Formula  System  Theory  Remark  Initial-state C 1s binding-energy shift caused by the defect (one atom 2.8 Å from the defect's centre) [eV]  Initial-state C 1s binding-energy shift caused by the defect (one atom 2.9 Å from the defect's centre) [eV]  Initial-state Si 2p binding-energy shift caused by the defect (one atom 2.9 Å from the defect's centre) [eV]  Initial-state Si 2p binding-energy shift caused by the defect (one atom 3.0 Å from the defect's centre) [eV]  Initial-state C 1s binding-energy shift caused by the defect (one atom 3.0 Å from the defect's centre) [eV]  Initial-state C 1s binding-energy shift caused by the defect (one atom 3.1 Å from the defect's centre) [eV]
SiO2 on 4H-SiC(1-100)  interstitial H (charge +1; 2.1 Å into the 4H-SiC from the interface; nearest its centre are H at 0.0 Å, C at 1.1 Å and Si at 1.7 Å) in a stack  PBEsol on HSE06 geometries  atoms' shifts narrowly missed their lab check; one small model of the interface  1.11  0.51  0.66  0.62  0.54  0.58